[ωB97M(2) with measured sublimation enthalpies] overall ALD reaction Mo(CH2CHCH2)4(g) + 8 O3(g) → Mo(s) + 12 CO2(g) + 10 H2(g) (remark: the same calculation in ωB97M-V missed its lab check): heat of reaction at 298 K (ΔH) = -65.88 eV